Computed values

| Formula | Space group | Case | Method | Remark | Result |
|---|---|---|---|---|---|
| PtNi3 | Cmmm | Al substituting for Pt, 1 in 8 | r2SCAN | - | substitution energy -1.3 eV |
| CdHg₄S₃Se₂ | C2 | - | LDA | doubtful: it includes the strain energy of another functional's geometry | ΔEf -0.3 eV atom⁻¹ |
| CdHg₂S₃ | C2 | neutral sulfur-site vacancy (3-fold site), 24-atom supercell, elemental reference states | HSE06+D3(BJ) | doubtful: it includes the strain energy of another functional's geometry | formation energy 2.0 eV |
| CrSCl | P3m1 | - | HISS | - | magnetic moment 1.0 μ_B/atom |
| Cu₂InPt₃(010) surface | Cmmm | 6.0 Å thick | r²SCAN+SOC | doubtful: it includes the strain energy of another functional's geometry | E_surf 1.5 J m⁻² |
| CdHg₄Se₄Te(100) surface | I-4m2 | 6.6 Å thick | HSE06 | - | ionisation energy 5.5 eV |
| B2 AlPd | - | platinum substitutional on aluminum, sublattice concentration 1/16 | r2SCAN | - | near-Fermi-level density of states (DOS, window half-width ≈ 0.4 eV) 0.280 states/eV per atom |
| Al₆NiRu₃ | Amm2 | neutral ruthenium-site vacancy (next to 9 Al, 1 Ni and 4 Ru), supercell size: 30 atoms | PBEsol | - | near-Fermi-level density of states (DOS, window half-width ≈ 0.4 eV) 0.377 states/eV per atom |
| Ag₂Al(110) surface | C2/c | 8.2 Å thick | r²SCAN+rVV10 | doubtful: a label or description may not fit the structure that was computed | E_vac − EF 4.3 eV |
| Ir₂LaMg₄(001) surface | P4₂/mnm | 10.0 Å thick | PET-OMat-S (machine-learned potential) | - | E_surf 1.1 J m⁻² |
| Ni₂SbZr₂ | P4/mbm | - | r2SCAN | - | unit cell dimension a 6.823 Å; lattice constant c 3.688 Å; D_calc 8.156 g/cm³; mean distance to the closest neighbouring atom 2.594 Å; shortest interatomic distance 2.421 Å |
| Al₂O₇Rb₂Sb₂(10-10) surface | P-3m1 | 14.8 Å thick | r2SCAN | - | E_surf 1.3 J m⁻² |